Simulation summary

We ran HSE on As3 Ga1 In3 Sb1 (Pm, #6) and found that its cell volume per atom is 30.0 Å^3/atom.